When Fe4Co3Pt (P4/mmm) is calculated with PET-OMat-S (machine-learned potential), the formation energy is -0.1 eV atom⁻¹. When LiCH3O3 (Pna21) is calculated with r²SCAN+D4, the formation energy is -1.3 eV atom⁻¹. When niobia (P2/m) is calculated with DFT (PBEsol), the formation energy is -2.7 eV atom⁻¹. In experiments on it, the formation enthalpy is -454 kcal/mol (high-temperature form, 298 K). We ran DFT (PBEsol) on CoCu2Al (R-3m) and found that its formation energy is 0.1 eV atom⁻¹. When Si3Ge3N8 (R3) is calculated with SevenNet-0 (machine-learned potential), the formation energy is -0.5 eV atom⁻¹. When CdZnW2O8 (P2) is calculated with DFT (PBE), the formation energy is -1.9 eV atom⁻¹. We ran DFT (PBE) on AuAg (Pm-3m) and found that its formation energy is 0.0 eV atom⁻¹. Experimentally, Ag0.5Au0.5 (alloy, Fm-3m) has a formation enthalpy of -0.95 kcal/mol (solid solution). When In3GaSe2S2 (P3m1) is calculated with PBE+D3(BJ), the formation energy is -0.5 eV atom⁻¹. When In3GaAlP5 (R3m) is calculated with MACE-MPA-0+D3(BJ) (machine-learned potential), the formation energy is -0.3 eV atom⁻¹. When bismuth phosphide (F-43m) is calculated with PBE+D3(BJ), the formation energy is 0.4 eV atom⁻¹. When Ho2CrAs2 (P3m1) is calculated with DFT (PBE), the formation energy is -0.9 eV atom⁻¹. When Cd3Mg3S5Te (P3m1) is calculated with PET-OMat-S (machine-learned potential), the formation energy is -1.0 eV atom⁻¹. When Ba4AuCrO6 (Cmcm) is calculated with PBE+U, the formation energy is -2.4 eV atom⁻¹. We ran PET-OMat-S (machine-learned potential) on LaAgLi (P-6m2) and found that its formation energy is -0.2 eV atom⁻¹. When In4AsSb3 (R3m) is calculated with PET-OMat-S (machine-learned potential), the formation energy is -0.1 eV atom⁻¹. We ran DFT (PBE) on TmNiB4 (Pbam) and found that its formation energy is -0.6 eV atom⁻¹.